r²SCAN+D4 gives TaMn$_2$ Laves phase a spin moment of Ta of 0.01 μB and a spin moment of Mn of 2.71 μB.

vdW-DF3-opt2 gives C14 Laves phase TaFe$_2$ a spin moment of Ta of 0.08 μB and a spin moment of Fe of 0.96 μB.

B3LYP gives monoclinic TaCl$_3$ (tantalum chloride) (space group #12) (remark: it relaxed far from the starting structure) a spin moment of Ta of 0.00 μB.